DFT results

r²SCAN+rVV10 gives SiH4 adsorbed on Ir(111)-(2×2)-O with 0.25 ML O in fcc hollows (intact molecule, surface coverage 0.98 nm^-2) (remark: at best metastable, as a reacted form is lower in r2SCAN+rVV10) a shortest nonbonded Si···Ir distance between adsorbate Si and surface Ir of 3.85 Å and a largest change in d(Si–H) from the free to the adsorbed molecule of 0.004 Å.